DD-RSH-CAM with spin-orbit coupling predicts that Cu3TaTeSe2S [Cm] has an offset of the lowest direct gap above the band gap calculated with DD-RSH-CAM of 0.71 eV. DD-RSH-CAM with spin-orbit coupling gives orthorhombic MgCd2Se2S [#36] an offset of the lowest direct gap above the band gap calculated with DD-RSH-CAM of 0.00 eV.